First-principles data

rev-vdW-DF2 predicts that the reaction Al(N(CH3)2)2(dmap)* → Al(N(CH3)2)(dmap)* + N(CH3)2* on Al-terminated Ni2Al3(10-11) (dmap: 1-dimethylamino-2-propoxide) (remark: this method missed its lab check; the barrier may be far too high, as the path may not begin at the reactant's lowest pose) has a forward barrier E_a,fwd, referenced to the adsorbed reactant of 1.05 eV and a transition-state level on the energy profile, with the gas-phase reactant as zero of -1.99 eV.
GGA-PBEsol predicts that the band of the bend of OH bonded to Si (one mode per cell) at the reacting site after the step O-HfCl3* + MeOH → O-HfCl2(OMe)* + HCl (earlier: HfCl4 binds at O-H and loses Cl as HCl) on hydroxylated α-cristobalite SiO2(101) (single silanols, 4.9 OH/nm²) (1.6 nm² surface cell) (remark: such values missed their lab check in r2SCAN+rVV10; the product may have lower forms) has a harmonic vibrational wavenumber ν̃ of 1053 cm⁻¹.
RPBE at r²SCAN's lattice gives a defect pair of an oxygen-for-carbon substitution and a magnesium-for-silicon substitution (O_C–Mg_Si) in 4H-carborundum (4H polytype, charge state -1, point group Cs) an average distance between the defect O atom and 2 neighboring Si atoms of 1.777 Å.
rev-vdW-DF2//r²SCAN+rVV10 predicts that the reaction WF5* → WF4* + F* (further dissociation; following WF6 → WF5* + F*; the grafted W is bonded to four Ta of the surface) on bare Ta(110) (1.23 nm² cell) (remark: not checked against measurements; its electronic state is in doubt; the starting surface has a lower form) has a Δ_rE of -0.99 eV and a reaction energy to the product at the most stable site found of -1.11 eV.
HSE06+D3(BJ)//r²SCAN+rVV10 gives manganese cluster (n = 4) on a bare InP(110) substrate (lowest total energy among the structures sampled, no cluster-surface reaction) (remark: the same calculation in r2SCAN+rVV10 missed its lab check; an atom lies within the surface; the intact adatom is only metastable; rests on an intact structure that is metastable against reacting with the surface; its magnetic state differs between methods) an E_b/n relative to isolated adatoms (positive = attractive) of 0.34 eV.
r²SCAN gives Ti2N (dititanium nitride) (No. 136) (anti-rutile-type structure, in tension along [100], other stresses relaxed) an E_strain at tensile strain ε = 30% of 438.8 meV per atom, an E_strain at tensile strain ε = 32.5% of 490.0 meV per atom, an E_strain at tensile strain ε = 35% of 540.6 meV per atom and an E_strain at tensile strain ε = 37.5% of 590.5 meV per atom.
rev-vdW-DF2 predicts that the band of the Si-H stretch of SiH bonded to three Si (6 modes per cell) at the reacting site before the step Si-H* + Ru(EtCp)(dmpd) → Si-Ru(EtCp)* + Hdmpd (dmpd = 2,4-dimethylpentadienyl) on H/Si(100)-(2×1) at 1 ML coverage (one H on each dimerized Si) (1.2 nm² surface cell) has an intensity-weighted ⟨ν̃_harm⟩ of 2083 cm⁻¹.
r²SCAN+rVV10 gives 3.1 S-for-O substitutions per nm² on initially bare bixbyite Y2O3(111) (1.94 nm² supercell) a number of broken back bonds per cell of 0.
ωB97M-V/C-PCM//B3LYP-D4 predicts that the cleavage of the Si-N bond in Si(NH2)3-NH2 (a Si3N4 model cluster) by aqueous F⁻ (microsolvated by 2 extra waters, 1 mol/L etchant, associative route) (remark: this method missed its lab check) has a Gibbs free energy of association of the separated reactants into the reactant complex at 25 °C of 36.0 kJ mol⁻¹, a Gibbs free energy of the first transition state (Si-F bond formation) relative to the separated reactants at 25 °C of 65.7 kJ mol⁻¹, a ΔG of the first intermediate (adduct) vs. separated reactants at 25 °C of 45.5 kJ mol⁻¹, a Gibbs free energy of the second transition state (H transfer) relative to the separated reactants at 25 °C of 50.5 kJ mol⁻¹, a Gibbs free energy of the second intermediate (adduct) relative to the separated reactants at 25 °C of 50.6 kJ mol⁻¹ and a Gibbs free energy change from the isolated reactants to transition state 3 (silicon–nitrogen bond scission) at 25 °C of 69.6 kJ mol⁻¹.
HSE06+rVV10 on r²SCAN+rVV10 geometries predicts that a single Cr atom on free-standing 1L 1H-MoS2 with one S vacancy in the upper face at ε = +4% (biaxial tension) (remark: the same calculation in r2SCAN+rVV10 missed its lab check) has a binding energy at the most stable site, relative to the free atom (positive = bound) of 3.35 eV and an energy relative to an adatom on the pristine sheet at its deepest site of -1.47 eV.
rev-vdW-DF2 on r²SCAN+rVV10 geometries predicts that the reaction Si-O + CH3OH → Si-OCH3 + H-O of one molecule with one Si-O bond in Si22C22O33H66 model of organosilicate glass (SiCOH) with a methyl-to-silicon ratio of 1 (for the bond with the lowest-energy transition state found) (remark: barely checked against measurements; the glass is a bond-switching model; probably about 0.2 eV too low, to judge by coupled cluster on molecules) has an activation energy relative to the molecule's lowest-energy state next to the bond of 1.40 eV.
r²SCAN predicts that a Ga atom (bonded to 5 O; 3.52 Å from the defect) at an O vacancy holding one H (charge -1; as H on metal; the missing O was bonded to 1 In and 2 Zn; nearest metals Zn at 1.7 Å, Zn at 1.9 Å, In at 2.3 Å, Ga at 3.3 Å and Ga at 3.7 Å) in amorphous oxide with a metal composition of In:Ga:Zn = 1:2:1 (remark: such values missed their lab check; a learned potential made the glass; metals trap two of the electrons, and in HSE06 such forms are almost never as stable as charge +1) has a ⁷¹Ga quadrupole coupling constant (C_Q) of 11.4 MHz and an asymmetry parameter of the nuclear quadrupole interaction of 0.82.
binary-encounter-Bethe (BEB) theory on Hartree-Fock orbitals with an ωB97M-V threshold gives gaseous CrO2(NMe2)2 (name: bis(dimethylamido)dioxochromium) (remark: not checked against measurements; its ionization threshold is unsure) a k_ion (Maxwellian electrons, k_BT = 2 eV) of 5e-16 m³/s, a k_ion (Maxwellian electrons, k_BT = 3 eV) of 3.4e-15 m³/s, a k_ion (Maxwellian electrons, k_BT = 5 eV) of 2.1e-14 m³/s and a k_ion (Maxwellian electrons, k_BT = 10 eV) of 1.2e-13 m³/s.
r²SCAN predicts that a defect pair of a hydrogen interstitial and the oxygen vacancy (H_i–V_O) in sinoite (disilicon dinitride oxide) (charge state +1) (remark: the H fills the vacancy) has a Si Bader charge averaged over 2 atoms located 1.7 Å from the center of the defect of 2.96 e, a N Bader charge averaged over 6 atoms located 2.7 Å from the center of the defect of -2.29 e, an O Bader charge averaged over 2 atoms located 3.3 Å from the center of the defect of -1.64 e, a Si Bader charge averaged over 2 atoms located 3.4 Å from the center of the defect of 3.13 e, a N Bader charge averaged over 2 atoms located 3.6 Å from the center of the defect of -2.31 e and a Bader atomic charge at a single Si site (distance to defect centre: 3.6 Å) of 3.13 e.
r²SCAN-D4//ωB97X-D3(BJ) gives the gas-phase reaction (C5H5)Rh(CH2CHCHCH2) + HCl → Rh(CH2CHCHCH2)Cl + cyclopentadiene (remark: the same calculation in ωB97M-V missed its lab check on transition metals' reaction enthalpies) a heat of reaction ΔH at 298 K of 90.3 kJ mol⁻¹.
GGA-PBEsol gives wurtzite ZnO with Ca on 8.33% of the cation sites ((0001) film at -1% biaxial strain, one quasi-random Zn44Ca4O48 cell, uniform polarization reversal through the layered hexagonal structure) (remark: the same calculation in r2SCAN+rVV10 missed its lab check; real films switch at far lower fields) a forward intrinsic coercive field (maximum-slope estimate from the switching path) of 31.4 MV/cm and an E_c (intrinsic, max. path slope, backward) of 31.5 MV/cm.
HSE gives a defect pair of a scandium-for-zirconium substitution and a germanium-for-zirconium substitution (Sc_Zr–Ge_Zr) in baddeleyite (zirconium oxide) (charge 0, spin 1/2, about C1 symmetry, nucleus: Zr with 7 O at 2.04 to 2.29 Å, 6.73 Å from the atom with the most spin) (remark: a lower, rearranged state exists; the isotropic part lacks core polarization) a ⁹¹Zr dipolar hyperfine term T (A∥ = a_iso + 2T) of -0.23 MHz.
r²SCAN+rVV10 predicts that the reaction SbH3(g) → SbH2* + H* (dissociative adsorption; SbH2 goes to the In atom and H to the As atom) at two bonded surface atoms (bare In and bare As) on clean InAs(110) surface (1.57 nm² supercell) has a length of the newly formed Sb-In bond in the product of 2.82 Å and a length of the newly formed H-As bond in the product of 1.52 Å.
RPBE on r²SCAN geometries predicts that La_Os at the (0001) I2 stacking fault in Os (osmium) (No. 194) (remark: not checked against measurements) has a segregation energy at the site closest to the fault plane (negative = bound) of -1.517 eV.
HSE06 on r²SCAN geometries predicts that an In atom (bonded to 6 O; 2.97 Å from the defect) at an O vacancy (charge +2; the missing O was bonded to 3 In; nearest metals In at 2.2 Å, In at 2.4 Å, In at 2.6 Å, In at 3.0 Å and In at 3.4 Å) in a-In2O3 (remark: such values missed their lab check, which had only other elements; a learned potential made the glass) has a ¹¹⁵In NMR quadrupolar coupling parameter C_Q of -174 MHz.
PBEsol on r²SCAN geometries predicts that a bismuth-for-nitrogen substitution (Bi_N) in TiN (titanium mononitride) (No. 225) (remark: not checked against measurements) has a dissolution energy of Bi with bulk Bi and N2 as reference states of 12.80 eV.
ωB97M-V/SMD//B3LYP-D4 predicts that the first transition state in the aqueous cleavage of the Si-Ge bond of Si(GeH3)2(OH)-GeH3 (a cluster model of SiGe) by F⁻ with NH4⁺ (3 further explicit waters, etchant at 1 mol/L, its parts already together, associative path; at this point: Si-F forms) (remark: the vibrations don't confirm a saddle) has a Si–Ge(leaving group) Wiberg bond index of 0.95, an IAO charge on the central Si atom of 0.62 e, a leaving-germanium IAO charge of 0.20 e and a Wiberg bond index of the forming Si–F bond of 0.12.
PBEsol on r²SCAN geometries gives an Ge atom occupying an Ru site in amorphous Ru50Ti50 (arithmetic mean over sites) (remark: not checked against measurements; a learned potential made the glass; sites were chosen for an easy hop of the host's atom) a binding energy to a neighboring Ru vacancy (positive = attractive) of 0.04 eV and a vacancy exchange barrier with a neighboring Ru vacancy of 0.47 eV.
HSE gives an O vacancy with added N near the interface of amorphous HfO2 on amorphous In2O3 (2.0 Å into the amorphous HfO2 from interface 1) (remark: one site in one model) a net spin moment of the cell at charge 0 of 1 Bohr magnetons, a shortest bond distance from the N atom, to a neighbouring Hf, charge state 0 of 2.158 Å, an IAO charge on the nitrogen atom (q = 0) of -0.70 e and a largest Hirshfeld-projected spin on any one atom, an N atom, charge state 0 of 0.73 Bohr magnetons.
ωB97M-V/SMD//B3LYP-D4 predicts that the aqueous TaO(OH)2-OTaO(OH)2 + HF2⁻ reaction (Ta–O cleavage, Ta2O5 cluster model) (no further explicit waters, etchant at 1 mol/L, a path on which the metal first binds the new group) (remark: this method missed its lab check; the change with temperature is unreliable; rough, as its top isn't a saddle; the metal has fewer neighbors than in many solids, so may react far more easily than its film; the metal may hold too few waters; with so few waters the barrier may be far off; ωB97M-V's barriers on metals are below measured ones; forms with a further bridge, which can be much lower, were left out) has an overall free-energy barrier ΔG‡ (80 °C, largest climb from the reactants or any earlier minimum) of 52.2 kJ mol⁻¹ and a log10(k_Eyring/s⁻¹) per bond at 80 °C with 1 mol/L etchant of 5.1.
optB86b-vdW on r²SCAN geometries gives dissolved Zn in ZrC (Fm-3m) (rich limits set by the pure elements or spontaneous vacancies, ignoring other compounds) (remark: not checked against measurements) an equilibrium activation energy for diffusion by the interstitial mechanism, relative to its most stable site (Zr-rich limit) of 5.34 eV and an equilibrium activation energy for diffusion by the interstitial mechanism, relative to its most stable site (C-rich limit) of 4.16 eV.
HSE06 ΔSCF on r²SCAN+rVV10 geometries gives a surface O atom (bonded to H and 2 La, and to Hf of the adsorbate; level with the adsorbate-free surface's top heavy atom) beside the adsorbed product of the step O-Hf(NMe2)3* + H2O → O-Hf(NMe2)2(OH)* + HNMe2 (earlier: Hf(NMe2)4 binds at O-H and loses NMe2 as HNMe2) on hydroxylated (0001) surface of hexagonal La2O3 with 10.0 OH groups per nm² (coverage 0.83 × 10¹⁴ cm⁻²) (remark: its lab check passed, but had no case like this; one of several forms of this termination; the surface is metastable, as it has a lower form; the substrate's O line converged slowly; the product may have lower forms; a little less sure, as it converged slowly) an O 1s chemical shift referenced to the substrate's own O 1s line of 2.79 eV.
r²SCAN predicts that an O atom (bonded to 1 Ga and 2 Zn; 2.82 Å from the defect) at an O vacancy holding one H (charge -1; as H on metal; the missing O was bonded to 1 Ga and 2 Zn; nearest metals Zn at 1.6 Å, Ga at 1.7 Å, Zn at 2.1 Å, Zn at 3.2 Å and Ga at 3.3 Å) in amorphous oxide with a metal composition of In:Ga:Zn = 1:1:2 (remark: such values missed their lab check; a learned potential made the glass; it may ionize in a larger cell; metals trap two of the electrons, and in HSE06 such forms are almost never as stable as charge +1) has a ¹⁷O quadrupolar coupling constant C_Q of -2.53 MHz and an asymmetry parameter of the nuclear quadrupole interaction of 0.51.
GGA-PBEsol gives tetragonal (P42/nmc) Hf0.75Zr0.25O2 with Si on 6.25% of the cation sites (stress-free, one quasi-random Hf23Zr7Si2O64 cell) (remark: the same calculation in r2SCAN+rVV10 missed its lab check; the tetragonal cell is distorted, and is tetragonal only on average) an energy relative to the polar orthorhombic Pca2_1 phase of -11.9 meV per formula unit.
r²SCAN predicts that a sulfur interstitial (S_i) in Mo2C (molybdenum hemicarbide) (No. 60) (alternative low-energy site, S kicks out a host C atom and occupies its site, coordinated by 6 Mo and 1 C, 0.47 Å from the nearest ideal C position, with host C displaced off-lattice) (remark: rough, from a coarse k-mesh) has a defect relaxation volume of 15.1 Å3.
B3LYP-D4/C-PCM predicts that the aqueous cleavage of the Si-Sb bond of Si(OH)3-SbH2 (a cluster model of antimony-doped silicon) by F⁻ (microsolvated by 3 extra waters, 1 mol/L etchant, associative route) (remark: this method missed its lab check) has a Gibbs energy change at 25 °C on going from the structure at the foot of the ωB97M-V barrier to the one at its top of 52.8 kJ mol⁻¹.
r²SCAN+rVV10 gives initially bare Ir(100), after adsorbing 10.2 F per nm² (1.18 nm² cell) a number of broken back bonds per cell of 0.